crystal  symmetry  case  theory  result
In1 La1 Mg1 Zn2  I-4m2  -  HSE06  N(E) within ~0.2 eV of EF 0.465 states/eV per atom
CuAl3As2Te2  P-4m2  on the lattice of CuGa3As2Te2  BEEF-vdW  lowest zone-center optical phonon frequency (negative if imaginary) 50.30 cm-1
Cu1 La1 Sb1  P-6m2  -  rev-vdW-DF2  cell volume per atom 25 Å³ per atom
CaYPt4In2  P-6m2  -  WC  N(E) within ~0.2 eV of EF 0.402 states/eV per atom